Computed values

crystal  system  functional  remark  result
adsorbate layer of OH on Si-terminated C54-type TiSi2(111)  slab area 1.36 × 10⁻¹⁴ cm² per cell  r2SCAN+rVV10//rev-vdW-DF2  not checked against measurements; the surface itself rearranges; at best metastable in rev-vdW-DF2; lies above a mixture of thinner and denser layers in rev-vdW-DF2; may be far too high, as forms that rebuild the surface were set aside  mean formation energy per adsorbate (16.1 per nm², against H2O(g) and H2(g)) -1.05 eV
an adlayer of SiCl on Ni(111)  0.85 nm² cell  rev-vdW-DF2  not checked against measurements  mean formation energy per adsorbate (1.2 per nm², against SiH4(g), HCl(g) and H2(g)) -2.25 eV; mean formation energy per adsorbate (3.5 per nm², against SiH4(g), HCl(g) and H2(g)) -2.26 eV; mean formation energy per adsorbate (4.7 per nm², against SiH4(g), HCl(g) and H2(g)) -2.28 eV; mean formation energy per adsorbate (5.9 per nm², against SiH4(g), HCl(g) and H2(g)) -2.27 eV; mean formation energy per adsorbate (7.1 per nm², against SiH4(g), HCl(g) and H2(g)) -2.26 eV; mean formation energy per adsorbate (8.3 per nm², against SiH4(g), HCl(g) and H2(g)) -2.23 eV
N(CH3)2* on Mo(111)  slab area 1.2 × 10⁻¹⁴ cm² per cell  optB88-vdW//rev-vdW-DF2  -  mean formation energy per adsorbate (5.8 per nm², against CH4(g), NH3(g) and H2(g)) 0.97 eV
C adlayer on the Ru(10-15) surface  slab area 1.35 × 10⁻¹⁴ cm² per cell  RPBE//rev-vdW-DF2  lies above a mixture of thinner and denser layers in rev-vdW-DF2  mean formation energy per adsorbate (5.9 per nm², against CH4(g) and H2(g)) 1.63 eV
an adlayer of CH2CHCH2 on Co/Si-terminated CoSi2(110)  1.21 nm² cell  RPBE//rev-vdW-DF2  not checked against measurements; the surface itself rearranges; a forced packing, past saturation  mean formation energy per adsorbate (8.2 per nm², against CH4(g) and H2(g)) 4.90 eV
surface-bound SiF on the Si-terminated (112) plane of tetragonal-phase WSi2  slab area 1.24 × 10⁻¹⁴ cm² per cell  optB88-vdW//rev-vdW-DF2  not checked against measurements; the surface itself rearranges; lies above a mixture of thinner and denser layers in rev-vdW-DF2  mean formation energy per adsorbate (3.2 per nm², against HF(g), SiH4(g) and H2(g)) -1.33 eV
Al3Ti(110)-Al surface carrying an atomic Cl adlayer  slab area 1.4 × 10⁻¹⁴ cm² per cell  rev-vdW-DF2  not checked against measurements  mean formation energy per adsorbate (0.7 per nm², against Cl2(g)) -2.28 eV; mean formation energy per adsorbate (2.9 per nm², against Cl2(g)) -2.29 eV; mean formation energy per adsorbate (4.3 per nm², against Cl2(g)) -2.28 eV
an adlayer of atomic F on Si-terminated Mo3Si(110)  1.35 nm² cell  rev-vdW-DF2  not checked against measurements; the surface itself rearranges; may be far too high, as forms that rebuild the surface were set aside  mean formation energy per adsorbate (17.7 per nm², against F2(g)) -3.58 eV; mean formation energy per adsorbate (19.2 per nm², against F2(g)) -3.51 eV
CN* adlayer on hexagonal MoSi2(10-11) (Si termination)  slab area 1.07 × 10⁻¹⁴ cm² per cell  r2SCAN+rVV10//rev-vdW-DF2  not checked against measurements; the surface itself rearranges; may be too high, as it was run without spin; may be far too high, as forms that rebuild the surface were set aside  mean formation energy per adsorbate (14.1 per nm², against CH4(g), NH3(g) and H2(g)) 3.04 eV
acac overlayer on the mixed Al/Ni termination of NiAl(110)  1.64 nm² cell, acac: acetylacetonate  optB88-vdW//rev-vdW-DF2  not checked against measurements  mean formation energy per adsorbate (0.6 per nm², against CH4(g), H2O(g) and H2(g)) 3.79 eV; mean formation energy per adsorbate (1.2 per nm², against CH4(g), H2O(g) and H2(g)) 3.65 eV; mean formation energy per adsorbate (1.8 per nm², against CH4(g), H2O(g) and H2(g)) 3.60 eV; mean formation energy per adsorbate (2.4 per nm², against CH4(g), H2O(g) and H2(g)) 3.59 eV; mean formation energy per adsorbate (3.0 per nm², against CH4(g), H2O(g) and H2(g)) 3.68 eV; mean formation energy per adsorbate (3.7 per nm², against CH4(g), H2O(g) and H2(g)) 3.97 eV
atomic Al on the Al/Ir-terminated IrAl(110) surface  slab area 1.02 × 10⁻¹⁴ cm² per cell  optB88-vdW//rev-vdW-DF2  not checked against measurements; lies above a mixture of thinner and denser layers in rev-vdW-DF2  mean formation energy per adsorbate (5.9 per nm², against Al(s)) -0.62 eV; mean formation energy per adsorbate (7.8 per nm², against Al(s)) -0.54 eV
adsorbed CN on the Al-terminated (001) surface of θ-CuAl2  slab area 1.46 × 10⁻¹⁴ cm² per cell  RPBE//rev-vdW-DF2  not checked against measurements; the surface itself rearranges  mean formation energy per adsorbate (4.1 per nm², against CH4(g), NH3(g) and H2(g)) 2.64 eV; mean formation energy per adsorbate (6.8 per nm², against CH4(g), NH3(g) and H2(g)) 2.83 eV
overlayer of SiH on Si-terminated NbSi2(10-12)  slab area 1.53 × 10⁻¹⁴ cm² per cell  r2SCAN+rVV10//rev-vdW-DF2  not checked against measurements; the surface itself rearranges  mean formation energy per adsorbate (11.7 per nm², against SiH4(g) and H2(g)) -0.31 eV; mean formation energy per adsorbate (13.7 per nm², against SiH4(g) and H2(g)) -0.19 eV; mean formation energy per adsorbate (14.3 per nm², against SiH4(g) and H2(g)) -0.13 eV
NH2 adlayer on the Ru/Si-terminated RuSi(110) surface (CsCl structure)  slab area 0.97 × 10⁻¹⁴ cm² per cell  RPBE//rev-vdW-DF2  not checked against measurements; the surface itself rearranges  mean formation energy per adsorbate (16.5 per nm², against NH3(g) and H2(g)) 1.16 eV
N adlayer on the Ir(111) surface  slab area 1.03 × 10⁻¹⁴ cm² per cell  optB88-vdW//rev-vdW-DF2  -  mean formation energy per adsorbate (13.6 per nm², against N2(g)) 0.78 eV; mean formation energy per adsorbate (15.5 per nm², against N2(g)) 0.93 eV
an adlayer of Cp on N-terminated ε-TaN(10-11)  1.96 nm² cell  r2SCAN+rVV10//rev-vdW-DF2  not checked against measurements  mean formation energy per adsorbate (0.5 per nm², against CH4(g) and H2(g)) 4.11 eV; mean formation energy per adsorbate (1.0 per nm², against CH4(g) and H2(g)) 4.17 eV; mean formation energy per adsorbate (1.5 per nm², against CH4(g) and H2(g)) 4.19 eV; mean formation energy per adsorbate (2.0 per nm², against CH4(g) and H2(g)) 4.27 eV; mean formation energy per adsorbate (2.6 per nm², against CH4(g) and H2(g)) 4.42 eV; mean formation energy per adsorbate (3.1 per nm², against CH4(g) and H2(g)) 4.49 eV
Al3Ta(110)-Al surface carrying an atomic F adlayer  slab area 1.4 × 10⁻¹⁴ cm² per cell  rev-vdW-DF2  not checked against measurements; the surface itself rearranges; may be far too high, as forms that rebuild the surface were set aside  mean formation energy per adsorbate (15.1 per nm², against F2(g)) -4.34 eV; mean formation energy per adsorbate (18.6 per nm², against F2(g)) -4.25 eV; mean formation energy per adsorbate (20.1 per nm², against F2(g)) -4.22 eV
PtSi(011) (Si termination, axes b < a < c) with an OH adlayer  slab area 1.58 × 10⁻¹⁴ cm² per cell  rev-vdW-DF2  not checked against measurements; the surface itself rearranges; at best metastable in rev-vdW-DF2; may be far too high, as forms that rebuild the surface were set aside  mean formation energy per adsorbate (12.7 per nm², against H2O(g) and H2(g)) -0.83 eV
CH3O adlayer/TiSi(210) (Si-terminated, b < c < a)  slab area 0.97 × 10⁻¹⁴ cm² per cell  r2SCAN+rVV10//rev-vdW-DF2  not checked against measurements; the surface itself rearranges; at best metastable in rev-vdW-DF2; may be far too high, as forms that rebuild the surface were set aside  mean formation energy per adsorbate (14.4 per nm², against CH4(g), H2O(g) and H2(g)) 1.23 eV
overlayer of CHC on Si-terminated NiSi2(111)  slab area 1.15 × 10⁻¹⁴ cm² per cell  r2SCAN+rVV10//rev-vdW-DF2  not checked against measurements  mean formation energy per adsorbate (0.9 per nm², against CH4(g) and H2(g)) 4.08 eV
adlayer of atomic Sc on Sc/Si-terminated ScSi(010) (axes c < a < b)  slab area 1.16 × 10⁻¹⁴ cm² per cell  r2SCAN+rVV10//rev-vdW-DF2  not checked against measurements; lies above a mixture of thinner and denser layers in rev-vdW-DF2  mean formation energy per adsorbate (8.6 per nm², against Sc(s)) 0.27 eV
atomic silicon adsorbed as a layer on Co/Si-terminated CoSi(100)  slab area 1.17 × 10⁻¹⁴ cm² per cell  rev-vdW-DF2  not checked against measurements; lies above a mixture of thinner and denser layers in rev-vdW-DF2  mean formation energy per adsorbate (5.1 per nm², against SiH4(g) and H2(g)) -0.40 eV; mean formation energy per adsorbate (7.7 per nm², against SiH4(g) and H2(g)) -0.40 eV; mean formation energy per adsorbate (10.2 per nm², against SiH4(g) and H2(g)) -0.40 eV
NH2-covered Ni/Si-terminated NiSi(010) (b < a < c setting)  slab area 1.16 × 10⁻¹⁴ cm² per cell  r2SCAN+rVV10//rev-vdW-DF2  not checked against measurements; the surface itself rearranges; lies above a mixture of thinner and denser layers in rev-vdW-DF2; may be far too high, as forms that rebuild the surface were set aside  mean formation energy per adsorbate (13.0 per nm², against NH3(g) and H2(g)) -0.33 eV
adlayer of N(CH3)2 on Al-terminated γ-TiAl(110)  slab area 1.37 × 10⁻¹⁴ cm² per cell  r2SCAN+rVV10//rev-vdW-DF2  not checked against measurements; the slab's lower magnetic state isn't used  mean formation energy per adsorbate (0.7 per nm², against CH4(g), NH3(g) and H2(g)) 1.16 eV; mean formation energy per adsorbate (1.5 per nm², against CH4(g), NH3(g) and H2(g)) 1.18 eV; mean formation energy per adsorbate (2.2 per nm², against CH4(g), NH3(g) and H2(g)) 1.24 eV; mean formation energy per adsorbate (2.9 per nm², against CH4(g), NH3(g) and H2(g)) 1.27 eV; mean formation energy per adsorbate (3.7 per nm², against CH4(g), NH3(g) and H2(g)) 1.35 eV; mean formation energy per adsorbate (4.4 per nm², against CH4(g), NH3(g) and H2(g)) 1.43 eV
an adlayer of atomic Br on Si-terminated TaSi2(10-12)  1.53 nm² cell  r2SCAN+rVV10//rev-vdW-DF2  not checked against measurements; the surface itself rearranges; may be far too high, as forms that rebuild the surface were set aside  mean formation energy per adsorbate (9.8 per nm², against Br2(g)) -1.57 eV; mean formation energy per adsorbate (10.5 per nm², against Br2(g)) -1.48 eV
I adlayer on the Co(0001) surface  slab area 0.85 × 10⁻¹⁴ cm² per cell  RPBE//rev-vdW-DF2  not checked against measurements  mean formation energy per adsorbate (8.2 per nm², against I2(g)) -0.88 eV
adlayer of NiCp on Ni-terminated δ-Ni2Si(100) (axes b < a < c)  slab area 1.57 × 10⁻¹⁴ cm² per cell  optB88-vdW//rev-vdW-DF2  not checked against measurements; lies above a mixture of thinner and denser layers in rev-vdW-DF2  mean formation energy per adsorbate (1.9 per nm², against Ni(s), CH4(g) and H2(g)) 4.53 eV; mean formation energy per adsorbate (5.1 per nm², against Ni(s), CH4(g) and H2(g)) 5.61 eV
an adlayer of Cp on Rh(111)  1.01 nm² cell  optB88-vdW//rev-vdW-DF2  not checked against measurements  mean formation energy per adsorbate (1.0 per nm², against CH4(g) and H2(g)) 3.69 eV; mean formation energy per adsorbate (2.0 per nm², against CH4(g) and H2(g)) 3.80 eV; mean formation energy per adsorbate (3.0 per nm², against CH4(g) and H2(g)) 3.96 eV; mean formation energy per adsorbate (4.0 per nm², against CH4(g) and H2(g)) 4.40 eV
an adlayer of atomic F on Al/Co-terminated CoAl(110)  0.91 nm² cell  optB88-vdW//rev-vdW-DF2  not checked against measurements  mean formation energy per adsorbate (1.1 per nm², against F2(g)) -3.65 eV; mean formation energy per adsorbate (4.4 per nm², against F2(g)) -3.83 eV; mean formation energy per adsorbate (8.8 per nm², against F2(g)) -3.80 eV